Calculated properties

clean Mo(110), surface Mo atom (bonded to 10 Mo, and to Br and Hf of the adsorbate; level with the adsorbate-free surface's top heavy atom; one of 4 alike) beside intact adsorbed HfBr4, adsorption density 0.89 nm⁻² by r2SCAN ΔSCF on r2SCAN+rVV10 geometries (remark: its lab check passed, but had no case like this; partly dissociated, with a bond stretched by over 18%) => Mo 3d5/2 XPS peak position on a Fermi-referenced binding-energy scale calibrated with one measured line 227.64 eV, Mo 3d5/2 binding energy shift relative to the substrate peak -0.26 eV, Mo 3d5/2 BE shift from the substrate line (initial-state part only) -0.21 eV, ΔBE_final(Mo 3d5/2) vs. substrate peak -0.05 eV